Ta8In (I4/mmm) was studied in r2SCAN meta-GGA, where its average DOS within approximately ±0.2 eV of the Fermi level equals 0.918 states/eV per atom.
CeZnPO (R-3m) (-0.75% biaxial strain in the (10-10) plane) was studied in PBEsol+SOC, where its average DOS within approximately ±0.2 eV of the Fermi level equals 1.357 states/eV per atom, its max. atomic spin moment ms equals 0.797 Bohr magnetons and its magnitude of the largest atomic orbital magnetic moment equals 0.681 Bohr magnetons.
bcc Nb (shear strain of +5.4% between the [110] and [001] directions) was studied in vdW-DF-C09, where its average DOS within approximately ±0.2 eV of the Fermi level equals 1.499 states/eV per atom and its average electron speed at the Fermi level equals 5.635 10⁵ m/s.
Zr3Pt2Si4 (zirconium platinum silicide) (C2/m) was studied in DFT-LDA, where its average DOS within approximately ±0.2 eV of the Fermi level equals 0.289 states/eV per atom.